First-principles data

| crystal | space group | system | functional | remark | result |
|---|---|---|---|---|---|
| monoclinic ZrO2 | P21/c | Ga on Zr's site next to interstitial F | r2SCAN | Ga_Zr–F_i(+1) can rearrange into a lower defect; a lower state of Ga_Zr–F_i(+1) may be missing | transition level ε(+/0) measured from the VBM -0.04 eV |
| 2H-WS$_{2}$ | P6$_{3}$/mmc | C at an interstitial site | HSE06 | - | transition level ε(0/−) measured from the VBM 0.78 eV; transition level ε(0/−) measured down from the CBM 0.81 eV; transition level ε(−/2−) measured from the VBM 1.35 eV; transition level ε(−/2−) measured down from the CBM 0.24 eV |
| 4M-YSeF | - | Br-for-Se substitution, crystallographic site 2e, x/a = 0.16, y/b = 0.25, z/c = 0.99 | HSE06 | further charges may be stable | transition level ε(+/0) measured from the VBM 2.98 eV; transition level ε(+/0) measured down from the CBM 0.07 eV |
| ordered Sr$_{0.2}$Ca$_{0.8}$O | C2/m | Cl-for-O substitution, 2c (0, 0, 0.5) | r²SCAN with HSE06 band edges | further charges may be stable | transition level ε(+/0) measured from the VBM 5.13 eV; transition level ε(+/0) measured down from the CBM 0.03 eV |